First-principles data

hafnium sulfide (Hf2S3) in C2/m by r²SCAN → formation energy -1.8 eV/atom
fluorite-type barium chloride (110) by r²SCAN+rVV10 → surface energy 0.4 J/m2
Sc5SbSe4 in R-3m by r²SCAN+rVV10, from the optical spectrum → plasma energy of the free electrons 4.27 eV
La3Ga5O12 in Ia-3d, (100) surface by r²SCAN (remark: may be polar) → surface energy 1.7 J/m2
stannite-type CuZn2InS4 by r²SCAN → lattice thermal conductivity along a at 300 K by the Boltzmann equation in r2SCAN 13.70 W/(m K), lattice thermal conductivity along b at 300 K by the Boltzmann equation in r2SCAN 13.70 W/(m K), lattice thermal conductivity along c at 300 K by the Boltzmann equation in r2SCAN 13.58 W/(m K), free path beyond which half of the heat is carried at 300 K by the Boltzmann equation in r2SCAN 239.9 nm, mean lattice thermal conductivity with one isotope of each element at 300 K by the Boltzmann equation in r2SCAN 13.85 W/(m K), share of the heat-carrying phonons' scattering that is by four-phonon collisions at 300 K by the Boltzmann equation in r2SCAN 16.6 %
MnFeCo2 intermetallic in Fm-3m, double counting: fixed, bands: r2scan, kelvin: 600, wavelength: 5000 by r²SCAN+DMFT at 600 K with a fixed double counting, paramagnetic, from the conductivity under 0.5 eV → plasma energy of the conductivity under 0.5 eV by DMFT 4.71 eV
scandium titanium nitride (ScTi3N4) in Cmmm by r²SCAN, Reuss's bound at 300 K → Reuss bulk modulus at 300 K by r2SCAN 262.1 GPa
PdGeS in Pca2_1 by r²SCAN → lattice thermal conductivity along a at 300 K by the Boltzmann equation in r2SCAN 17.91 W/(m K), lattice thermal conductivity along b at 300 K by the Boltzmann equation in r2SCAN 14.74 W/(m K), lattice thermal conductivity along c at 300 K by the Boltzmann equation in r2SCAN 19.45 W/(m K), free path beyond which half of the heat is carried at 300 K by the Boltzmann equation in r2SCAN 122.7 nm, mean lattice thermal conductivity with one isotope of each element at 300 K by the Boltzmann equation in r2SCAN 18.29 W/(m K), share of the heat-carrying phonons' scattering that is by four-phonon collisions at 300 K by the Boltzmann equation in r2SCAN 3.0 %